- HI adsorbed on Ru(0001) precovered with 5.9 C2H5 per nm², 1.02 nm² cell: RPBE//rev-vdW-DF2 (remark: the same calculation in rev-vdW-DF2 missed its lab check on clean surfaces; an adsorbed state may be short-lived; it binds differently on the clean surface) ΔE_ads relative to the clean surface (positive = weaker adsorption) 0.26 eV
- CHOH adsorbed on C₆H₆-precovered Mo(110) with 1.7 C₆H₆ per nm², simulation cell of 1.75 nm² in the surface plane: optB88-vdW//rev-vdW-DF2 (remark: the same calculation in rev-vdW-DF2 missed its lab check on clean surfaces; an adsorbed state may be short-lived; the clean surface's cell may differ in width) ΔE_ads relative to the clean surface (positive = weaker adsorption) 0.12 eV